{"formula": "Ni-doped Σ13 (510)[001] symmetric tilt GB in fcc Cu", "case": "dopant on Cu site, 3.07 dopant atoms/nm²", "xc": "r2SCAN", "remark": "the solute's site lies off the boundary plane", "smallest distance between an nickel atom and any copper atom [angstrom]": 2.43, "q_Bader(Ni solute) [e]": -0.07, "solute-induced expansion normal to the boundary (relative to the clean boundary) [angstrom]": -0.04}